According to r²SCAN, tetragonal PbHfO4 (space group #88) has a frequency of the highest optical mode at Γ in the computed cell of 675.2 cm⁻¹.

According to PBEsol+U, orthorhombic Cu2ZnMg2O5 (space group #44) has a DOS within ~0.2 eV of E_F of 0.248 states/eV per atom, a spin polarization near the Fermi level of -84.18 % and a largest local magnetic moment (spin contribution) of 0.495 μB.